DFT results

r2SCAN meta-GGA predicts that C at the bcc Mo Σ13 (431)[-111] symmetric tilt boundary (solute coverage of one atom per 1.01 nm²) (remark: this method missed its lab check) has a segregation energy at the most stable site, relative to an interstitial site in bulk Mo (negative = favorable segregation) of -1.77 eV.